DFT results

crystal  method  reaction entropy change ΔS at 298 K and a pressure of 1 bar [J/(mol K)]  vibrational zero-point term in ΔrH [kJ mol⁻¹]
the gas-phase silylation Pt(MeCp)(CH3)3 + Si2Cl6 → Pt(SiCl3)(MeCp)(CH3)2 + SiCl3CH3  ωB97X-D3(BJ)  -3.6  1.8
the gas-phase insertion SiCl4 + SiHCl → SiHCl2SiCl3  ωB97X-D3(BJ)  -150.1  10.3